Computed values

At the HSE06+BSE level, NaZnAsO4 (space group I-4, No. 82) (+1% uniaxial strain along [100]) shows a ground-state direct-exciton binding energy of 0.729 eV, a lowest optically allowed excitonic transition energy of 4.491 eV and an index of refraction n at a wavelength of 589 nm accounting for electron-hole attraction of 1.781.

At the PET-OMAD-S (machine-learned potential) level, Zr2PtIrSi2 (space group Pmn21, No. 31) (remark: without LO-TO splitting) shows a highest Γ-point phonon frequency of 381 cm⁻¹.